Simulation summary

1. a 4-layer stack of BN in Ab Bc Ca Bc stacking, sites lettered from the bottom, anions in capitals: rev-vdW-DF2 with spin-orbit coupling (remark: not checked against measurements) Ev(K) vs. top-surface vacuum level -5.897 eV, share of the VBM partial charge density in layer 1 from the bottom 100 %, share of the VBM partial charge density in layer 2 from the bottom 0.00 %, share of the VBM partial charge density in layer 3 from the bottom 0.00 %, share of the VBM partial charge density in layer 4 from the bottom 0.00 %, CBM at M vs. vacuum (top surface) -1.748 eV
2. 5-layer MoS2 with AbA BcB AbA BaB AbA stacking, stacking listed bottom to top, anions in uppercase: optB86b-vdW (remark: not checked against measurements) VB edge position relative to E_vac on the upper side -5.488 eV, CBM energy referenced to the top-surface vacuum level -4.526 eV